Computed values

harmonic transition-state theory on RPBE//rev-vdW-DF2 gives the reaction Ru(CH2CHCHCH2)(PhEt)* + O* → Ru(cyclo[C(CH2CH2)CHCHCHCHCH])(CH2CHCHCH2)* + OH* on Ru(10-15) (PhEt: ethylbenzene) (remark: a bond is so stretched that an adsorbate may be little more than its pieces; only an estimate, as no saddle converged; further bonds break past the saddle) a log10(k_rev/s⁻¹) at 300 °C, per site at unit coverages of -10.5.

harmonic transition-state theory on RPBE//rev-vdW-DF2 predicts that the dissociation of adsorbed SiCl3CH3 into adsorbed SiCl2CH3 and Cl on Ir(111) has a log10(k_rev/s⁻¹) at 300 °C, per site at unit coverages of -1.5 and a log10 of the reaction probability per incident gas molecule at 300 °C of -15.7.